| Formula | Symmetry | Functional | Theoretical smallest direct gap [eV] |
|---|---|---|---|
| CaCu2SiS4 | I-42m, No. 121 | PBEsol | 1.939 |